We ran DFT (PBE) on Ni3 O8 Si1 Ti1 Zn1 (space group R3m) (remark: doubtful: it includes the strain energy of another functional's geometry) and found that its energy of mixing from Ni4TiSiO8 and Zn4TiSiO8 in the F-43m structure is 0.030 meV/atom.